Simulation summary

- TaCoW2 intermetallic (space group F-43m, No. 216): DFT (LDA) (remark: not the ground state) magnetic moment 0.30 Bohr magnetons per atom
- ZnGeN2 (space group P-6m2): rVV10 minimum optical phonon frequency ω_min at the Γ point (imaginary modes negative) -214.6 1/cm
- ordered Ga0.5Al0.5 (space group Cm, No. 8): DFT (PBEsol) a 9.560 angstrom, lattice parameter b 2.970 angstrom, unit cell dimension c 7.879 angstrom, density ρ 4.739 g/cc, mean nearest-neighbour (NN) spacing 2.843 angstrom, angle β between the conventional lattice vectors a and c 114.7 degrees
- tungsten vanadium oxide (WVO4) (space group Cmmm, No. 65), spins ferromagnetic: hybrid DFT (HSE06) highest spin moment of any atom 1.531 μB